Compound	Symmetry	Functional	Magnetic moment [μB/atom]
Ta₄MoFe	P4/mmm	r²SCAN	0.0
Cs2CaPt2	Ibam	r2SCAN+rVV10	0.0